Computed values

## CaGa (Cmcm)
r2SCAN results
bulk resistivity times mean free path along the axis where the product is largest: 39.8 ×10⁻¹⁶ Ω m²

## FeLa₂O₆Zn (R3̄)
HSE06 results
largest magnitude of the magnetisation integrated over one Fe-centred atomic sphere: 3.62 μ_B

## Co14IrPt (P4/mmm)
r2SCAN results
Drude plasma frequency: 5.50 eV
rms Fermi velocity ⟨v_F²⟩^(1/2): 4.13 ×10⁵ m/s
product of resistivity and mean free path: 9.12 ×10⁻¹⁶ Ω m²
lowest free-carrier plasma energy: 5.48 eV
maximum plasma frequency: 5.51 eV
ρλ product along the best axis: 9.08 ×10⁻¹⁶ Ω m²

## Tl3Pu2VS6 (C2/m)
r2SCAN results
spontaneous magnetization: 0.46 T
degree of spin polarisation at the Fermi energy: 100 %

## Br₂Pt (R3̄m)
r2SCAN+rVV10 results
average partial charge on platinum by Bader partitioning: 0.36 e
average partial charge on bromine by Bader partitioning: -0.18 e

## La₂MgN (R3m)
r2SCAN+rVV10 results
NN La–N separation: 2.54 angstrom
minimum Mg–Mg interatomic distance: 3.66 angstrom

## AgIn₂O₆Sb (R3)
r2SCAN results
second-order elastic constant C11: 250 GPa
second-order elastic constant C12: 142 GPa
second-order elastic constant C13: 92.6 GPa
second-order elastic constant C33: 179 GPa
second-order elastic constant C44: 35.7 GPa
second-order elastic constant C14: 3.0 GPa

## Ca₂ClMnO₃ (P4/nmm)
HSE06 results
calculated direct gap Eg^dir: 2.99 eV